Computed values

- reactant complex (RC) for the ligand-exchange reaction TaBr5 + SiH3N(CH3)2 → Ta(N(CH3)2)Br4 + SiH3Br in the gas phase, S = 0: ωB97X-D3(BJ) ΔS(298 K, 1 bar) relative to separated reactants -200.4 J/(mol K), sum of Hirshfeld atomic charges Σq over the fragment from reactant 1 -0.13 e
- reactant complex (Mo(CO)5 + Si(NH2)4 → MoH(NHSi(NH2)3)(CO)5, gas phase), singlet; second reactant: a molecular model of an amino group; surface modeled: silicon nitride: ωB97X-D3(BJ) ΔS(298 K, 1 bar) relative to separated reactants -168.7 J/(mol K), sum of Hirshfeld atomic charges Σq over the fragment from reactant 1 -0.19 e
- the reactant complex of the gas-phase protolysis WCl6 + N2H4 → W(NH2NH)Cl5 + HCl, singlet: ωB97X-D3(BJ) ΔS(298 K, 1 bar) relative to separated reactants -156.6 J/(mol K), sum of Hirshfeld atomic charges Σq over the fragment from reactant 1 -0.25 e
- the product complex of the gas-phase protolysis Ru(EtCp)2 + N2H4 → Ru(NH2NH)(EtCp) + EtCpH, singlet; EtCpH: 1-ethylcyclopentadiene: ωB97X-D3(BJ) ΔS(298 K, 1 bar) relative to separated reactants -174.0 J/(mol K), sum of Hirshfeld atomic charges Σq over the fragment from reactant 1 0.00 e
- the product complex of the gas-phase abstraction IrF6 + CH3 → IrF5 + CH3F, triplet: ωB97X-D3(BJ) ΔS(298 K, 1 bar) relative to separated reactants -107.4 J/(mol K), sum of Hirshfeld atomic charges Σq over the fragment from reactant 1 -0.29 e, total spin population on the atoms of the first reactant 2.00
- entrance-channel complex for gas-phase formation of Cu(SiCl3) from CuCl and SiCl2 by insertion, S = 0: ωB97X-D3(BJ) ΔS(298 K, 1 bar) relative to separated reactants -146.6 J/(mol K), sum of Hirshfeld atomic charges Σq over the fragment from reactant 1 -0.17 e
- an intermediate of the gas-phase oxidative addition Ru(chd)(CO)2 + H2 → RuH2(chd)(CO)2, singlet, with both the old and the new bonds; chd: 1,3-cyclohexadiene: ωB97X-D3(BJ) ΔS(298 K, 1 bar) relative to separated reactants -122.6 J/(mol K), sum of Hirshfeld atomic charges Σq over the fragment from reactant 1 -0.01 e
- complex of Nb(CH3)2Cl3 with Al(CH3)Cl2 formed when Nb(CH3)3Cl2 and AlCl3 exchange ligands in the gas phase, S = 0: ωB97X-D3(BJ) ΔS(298 K, 1 bar) relative to separated reactants -161.4 J/(mol K), r(Nb–Cl) for the extra bond linking the two reactants 2.58 Å, Nb-Cl MBO (additional reactant–reactant bond) 0.55, r(Cl–Al) for the extra bond linking the two reactants 2.24 Å, Cl-Al MBO (additional reactant–reactant bond) 0.68, sum of Hirshfeld atomic charges Σq over the fragment from reactant 1 0.10 e
- the product complex of the gas-phase protolysis RuCp2 + CH3OH → Ru(CH3O)Cp + CpH, singlet: ωB97X-D3(BJ) ΔS(298 K, 1 bar) relative to separated reactants -157.1 J/(mol K), sum of Hirshfeld atomic charges Σq over the fragment from reactant 1 0.29 e
- product complex of the gas-phase silylation Rh(C2H4)2(acac) + Si2H6 → Rh(C2H4)2(SiH3) + SiH3OC(CH3)(CHC(CH3)(O)), singlet; acac: acetylacetonate: ωB97X-D3(BJ) ΔS(298 K, 1 bar) relative to separated reactants -170.6 J/(mol K), r(Rh–Si) for the extra bond linking the two reactants 2.23 Å, Rh-Si MBO (additional reactant–reactant bond) 0.76, Rh–H bond length for the shorter additional bond between the two reactants 1.66 Å, Rh-H Mayer bond index for the shorter of the additional bonds between the reactant fragments 0.40, d(Rh–H) of the longer extra bond linking the two reactants 1.84 Å
- an intermediate of the gas-phase ligand exchange Al(CH3)2Cl + BH3 → AlH(CH3)2 + BH2Cl, singlet, with both the old and the new bonds: ωB97X-D3(BJ) ΔS(298 K, 1 bar) relative to separated reactants -149.5 J/(mol K), r(Al–B) for the extra bond linking the two reactants 2.44 Å, Al-B MBO (additional reactant–reactant bond) 0.17, sum of Hirshfeld atomic charges Σq over the fragment from reactant 1 0.17 e
- reactant complex (RC) for the addition reaction MoO2I2 + CH3OH → MoO(CH3O)(OH)I2 in the gas phase, S = 0: ωB97X-D3(BJ) ΔS(298 K, 1 bar) relative to separated reactants -152.5 J/(mol K), sum of Hirshfeld atomic charges Σq over the fragment from reactant 1 -0.13 e